Simulation summary

Within r²SCAN+rVV10, BaAuSb [P-6m2] is found to have a wavelength (dip in reflectance) of 420 nm and a reflectance (dip in reflectance) of 35 %.